compound & case & functional & remark & result \\
\hline
thermal ALD of TiSi2 on Si-terminated C54-TiSi2(111) from Ti(N(CH3)2)3Cp, then SiH3N(CH3)2 & doses: 10 Pa for 2 s then 100 Pa for 10 s, with 5 s purges & a mean-field microkinetic model on r2SCAN+rVV10//rev-vdW-DF2 (worse than guessing on published processes) & this model missed its lab check; the model has no sink for the precursor's carbon, so any that stays limits growth; saturation is unsure, as dense layers rebuild the surface; no growth of TiSi2, with solid Si3N4 favoured; that may be false, as this functional puts deposition too far uphill; not yet steady & net Si deposition per ALD cycle at 100 °C 0.00 atoms/nm²; net Ti deposition per ALD cycle at 100 °C 0.00 atoms/nm² \\
thermal ALD of TaSi2 on Si-terminated TaSi2(10-12) from Ta((CH3)3CN)(N(CH3)2)3, then SiCl4, then H2 & doses: 10 Pa for 2 s then 100 Pa for 10 s then 100 Pa for 10 s, with 5 s purges & a mean-field microkinetic model on r2SCAN+rVV10//rev-vdW-DF2 (worse than guessing on published processes) & this model missed its lab check; growth from the precursor alone may be false; the model has no sink for the precursor's carbon, so any that stays limits growth; saturation is unsure, as dense layers rebuild the surface; no growth of TaSi2, with solid Si3N4 favoured; that may be false, as this functional puts deposition too far uphill; not yet steady & net Si deposition per ALD cycle at 300 °C 0.060 atoms/nm²; net Ta deposition per ALD cycle at 300 °C 0.00 atoms/nm²; net Si deposition per ALD cycle at 400 °C 0.0062 atoms/nm²; net Ta deposition per ALD cycle at 400 °C 0.00 atoms/nm² \\
thermal ALD of WSi$_{2}$ on Si-terminated tetragonal WSi$_{2}$(112) using WCl$_{5}$ and then SiH$_{4}$ & doses: 10 Pa for 2 s then 100 Pa for 10 s, with 5 s purges & a mean-field microkinetic model on rev-vdW-DF2 (worse than guessing on published processes) & this model missed its lab check; some by-products' volatility is assumed; whether it grows is reversed if a metal atom can join or leave the film with one halogen; saturation is unsure, as dense layers rebuild the surface; by-products leave only because the model's crowding weakens their binding; self-limited growth; the amount may depend on the film's assumed reach & net Si deposition per ALD cycle at 400 °C 15 atoms/nm²; net W deposition per ALD cycle at 400 °C 7.7 atoms/nm² \\